Simulation summary

* 2H-MoSe2 (space group P63/mmc), I on Se's site: DD-RSH-CAM (remark: a charge may not be stable; this method missed its lab check) lowest stable charge state -1 e
* amorphous SiO2 with an amorphous Al2O3 overlayer, O atom (bonded to 2 Al at 1.71 to 1.72 Å with an angle of 167°; 3.3 Å from the defect's centre; 4.7 Å into the amorphous Al2O3 from the interface) at an O vacancy with added 2 H (charge +4; 2.0 Å into the amorphous Al2O3 from the interface) in a stack: PBEsol ΔSCF on HSE06 geometries (remark: atoms' shifts narrowly missed their lab check; one small model of the interface; includes a wider rearrangement of the stack; an unsure alignment; atoms move off their sites; the passivant doesn't stay bonded at the defect) E_B(O 1s, with defect) − E_B(O 1s, same atom without defect) 2.36 eV, contribution of initial-state effects to the oxygen 1s XPS shift compared with the same atom without the defect 2.49 eV, O 1s ΔBE, final-state part (with defect minus without, same atom) -0.13 eV
* reaction [Pt(OH)4(H2O)2] + HSO4⁻ + H⁺ ⇌ [Pt(SO4)(OH)2(H2O)3] + H2O in aqueous solution, ligand, in any protonation state: sulfate: PBE0-D3(BJ)/SMD//B3LYP-D4 with no outer waters and a literature proton hydration energy (remark: not checked against measurements, and ωB97M-V/SMD's mean absolute error on binding constants is 9.3 log units) base-10 logarithm of the equilibrium constant at 25 °C 7.8
* tungsten carbide (space group P-6m2, #187), structure type WC, [2-1-10] tensile test at a constant 4 GPa confining pressure, otherwise relaxed, stress and strain zeroed after hydrostatic loading: r2SCAN meta-GGA interatomic distance of the most elongated W-C neighbor pair at 12.5% strain in tension 2.279 Å, interatomic distance of the most elongated W-C neighbor pair at 15% strain in tension 2.297 Å, interatomic distance of the most elongated W-C neighbor pair at 17.5% strain in tension 2.317 Å, interatomic distance of the most elongated W-C neighbor pair at 20% strain in tension 2.338 Å, interatomic distance of the most elongated W-C neighbor pair at 22.5% strain in tension 2.355 Å, interatomic distance of the most elongated W-C neighbor pair at 25% strain in tension 2.372 Å